First-principles data

Calculations on a S_N-C_N pair in c-boron nitride (charge +1, spin 1/2, about Cs symmetry, nucleus: B with 2 N at 1.52 Å, 1 C at 1.57 Å and 1 S at 1.81 Å, 1.57 Å from the atom with the most spin) with r2SCAN on HSE06 geometries yield a boron-11 quadrupole coupling constant (QCC) of 1.85 MHz and a local spin population from Voronoi analysis of 0.037 electrons.